DFT results

According to r2SCAN, a Ga atom (bonded to 5 O; 3.53 Å from the defect) at interstitial H (charge +1; as a hydroxyl; nearest metals Zn at 2.6 Å, In at 2.6 Å, In at 2.7 Å, Ga at 3.4 Å and Ga at 3.4 Å) in InGaZnO4 quenched into the amorphous state at 270 K ps⁻¹ (remark: not checked against measurements; a learned potential made the glass; without the cell's charged background, about 0.2 eV higher per unit of positive charge; with the core hole its sign may differ) has an initial-state ΔBE(Ga 1s) vs. the Ga mean in the defect-free film of -0.24 eV and an initial-state gallium 1s core-electron binding energy minus that of the same atom without the defect of 0.03 eV.